{"compound": "triclinic Cl2 I1 Ti1", "space_group": "P1̄", "method": "r2SCAN+U", "maximum local magnetic moment [Bohr magnetons]": 0.84, "volume magnetization μ_0M [T]": 0.00, "lowest energy among non-FM spin configurations, referenced to FM [meV per magnetic atom]": -35}
{"compound": "rhombohedral H1 Li1", "space_group": "R3m", "method": "DFT (PBE)", "modulus of elasticity in shear [GPa]": 17.1, "E-modulus [GPa]": 42, "experiment": "H1 Li1 (Fm-3m): shear modulus 35.6 GPa (polycrystal, 298 K, 7Li isotope, ultrasound), Young's modulus 77.6 GPa (polycrystal, 298 K, 7Li isotope, ultrasound)"}